Task: estimate the SevenNet-0 (machine-learned potential) result for MgZn2SbAs (space group C2/m).
Answer: shear modulus (Hill average) 11.18 GPa, Young's modulus (Hill average) 31.25 GPa, highest zone-centre vibration of the computed cell 181.5 cm⁻¹, Poisson's ratio (Hill average) 0.398, longitudinal speed of sound in a polycrystal 3.530 km/s and transverse speed of sound in a polycrystal 1.454 km/s

Task: estimate the DFT-LDA result for GaMo<sub>2</sub>Ta (space group #123).
Answer: calculated band gap 0.00 eV